Computed values

DFT-LDA run on Zn/Ti co-substituted wurtzite AlN with cation-site fractions of 8.33% Zn and 8.33% Ti, (0001) epitaxial film, -3% biaxial strain, alloy modeled by one Al₄₀Zn₄Ti₄N₄₈ SQS (remark: not checked against measurements) finished: longitudinal sound speed along c at open circuit = 10.55 km/s
GGA-PBEsol run on Ga/Lu co-substituted wurtzite AlN with cation-site fractions of 12.5% Ga and 12.5% Lu, zero stress, one Al₃₆Ga₆Lu₆N₄₈ special quasirandom structure (SQS) finished: longitudinal sound speed along c at open circuit = 8.14 km/s
r²SCAN run on w-AlN:Sc with Sc at 25% of cation sites, (0001) epitaxial film, +1% biaxial strain, alloy modeled by one Al₃₆Sc₁₂N₄₈ SQS (remark: not checked against measurements) finished: longitudinal sound speed along c at open circuit = 9.20 km/s
r²SCAN+rVV10 run on Zn/Hf co-substituted wurtzite Al₀.₆₇Sc₀.₃₃N with cation-site fractions of 4.17% Zn and 4.17% Hf, zero stress, one Al₂₈Sc₁₆Hf₂Zn₂N₄₈ special quasirandom structure (SQS) finished: longitudinal sound speed along c at open circuit = 8.04 km/s